RhCo3Al4 (#123), +1.5% [001] uniaxial strain by r²SCAN => electronic DOS in a window of about ±0.2 eV centered on the Fermi energy 0.460 states/eV per atom, energy difference ΔE with respect to the unstrained lattice 2.102 meV per atom, uniaxial stress (tension positive) 3.909 GPa
Ti2Ta5 (I4/mmm), -3.6% biaxial strain in the (100) plane, other dimensions held by GGA-PBEsol => electronic DOS in a window of about ±0.2 eV centered on the Fermi energy 1.519 states/eV per atom, energy difference ΔE with respect to the unstrained lattice 58.65 meV per atom, avg. in-plane stress (+ = tension) -15.84 GPa
CrWO3 (#167) by LDA+U => electronic DOS in a window of about ±0.2 eV centered on the Fermi energy 0.531 states/eV per atom, spin polarization near the Fermi level 7.52 %, largest local spin magnetic moment μ_spin 4.089 μ_B
Pt5Mn (#123) by HSE06 (remark: not the ground state) => electronic DOS in a window of about ±0.2 eV centered on the Fermi energy 0.552 states/eV per atom, spin polarization near the Fermi level 38.30 %, modulus of rigidity (Hill average) 66.23 GPa, VRH Young's modulus 181.2 GPa, c11 332.1 GPa, c12 137.4 GPa
Co5Pt4Ni (#47) by HSEsol => electronic DOS in a window of about ±0.2 eV centered on the Fermi energy 0.443 states/eV per atom, spin polarization near the Fermi level -46.48 %, largest local spin magnetic moment μ_spin 2.315 μ_B
Ba2Pt3CuSn4 (#115) by optB86b-vdW => electronic DOS in a window of about ±0.2 eV centered on the Fermi energy 0.514 states/eV per atom
UMo4C4 (#87) by optB88-vdW => electronic DOS in a window of about ±0.2 eV centered on the Fermi energy 0.809 states/eV per atom
Fe5Pt4Pd (Pmmm), at 8 GPa by r²SCAN => electronic DOS in a window of about ±0.2 eV centered on the Fermi energy 0.553 states/eV per atom, spin polarization near the Fermi level -52.80 %, largest local spin magnetic moment μ_spin 3.303 μ_B
LaPtGa2 (#65), biaxially strained by -4.5% in the (010) plane, cell otherwise fixed by rMS-RPBEl => electronic DOS in a window of about ±0.2 eV centered on the Fermi energy 0.521 states/eV per atom, energy difference ΔE with respect to the unstrained lattice 64.65 meV per atom, avg. in-plane stress (+ = tension) -11.58 GPa
CaSc2FeO6 (#148) by mTASK => electronic DOS in a window of about ±0.2 eV centered on the Fermi energy 0.456 states/eV per atom, spin polarization near the Fermi level 100 %, largest local spin magnetic moment μ_spin 3.673 μ_B
double perovskite Ba2CuOsO6, -4.5% biaxial strain parallel to (001) by OFR2 => electronic DOS in a window of about ±0.2 eV centered on the Fermi energy 0.537 states/eV per atom, spin polarization near the Fermi level 57.71 %, largest local spin magnetic moment μ_spin 0.837 μ_B
Y2Cu2In (#127) by r²SCAN => electronic DOS in a window of about ±0.2 eV centered on the Fermi energy 0.725 states/eV per atom